{"compound": "InGa4P2As3", "space_group": "I-4m2, no. 119", "method": "DFT (LDA)", "remark": "doubtful: it includes the strain energy of another functional's geometry", "ΔEf [eV atom⁻¹]": -0.31}
{"compound": "Pt5Au", "space_group": "P4/mmm, no. 123", "system": "+2.4% biaxial strain in the (001) plane", "method": "EAM (force field)", "mean atomic volume [Å^3/atom]": 16.2}
{"compound": "SbSeS", "space_group": "Cm, no. 8", "method": "MS1", "remark": "doubtful: it includes the strain energy of another functional's geometry", "E_mix (ref. SbSe2 and SbS2, both C2/m) [meV atom⁻¹]": 8.291}
{"compound": "KScSeTe", "space_group": "R3m, no. 160", "method": "DFT-r2SCAN", "static relative permittivity": 14.2}